First-principles data

[PET-MAD-S 1.6 (machine-learned potential)] L10 TiGa (P4/mmm, tetragonal), +2.4% biaxial strain in the (001) plane, other dimensions held (remark: without LO-TO splitting): maximum zone-center phonon frequency (no LO-TO splitting) = 253 1/cm
[PBEsol] Li2TaNbO6 (Amm2, orthorhombic), at 20 GPa (remark: without LO-TO splitting): maximum zone-center phonon frequency (no LO-TO splitting) = 995 1/cm
[PET-OMat-S (machine-learned potential)] V2Ni (Fm-3m, cubic), at 12 GPa (remark: without LO-TO splitting): maximum zone-center phonon frequency (no LO-TO splitting) = 263 1/cm
[PET-OMat-S (machine-learned potential)] Zr2GeSiS2 (P-4m2, tetragonal), -0.8% biaxial strain in the (001) plane (remark: without LO-TO splitting): maximum zone-center phonon frequency (no LO-TO splitting) = 311 1/cm